- Sc2Zr6SO (No. 225): LDA (VWN) (remark: doubtful: it includes the strain energy of another functional's geometry) ΔE_mix vs. Pm-3m ScZr3O and Pm-3m ScZr3S -50.91 meV/atom